Simulation summary

CdZn6Se7 (R3m) was studied in MACE-MPA-0 (machine-learned potential), where its bulk modulus equals 54 GPa.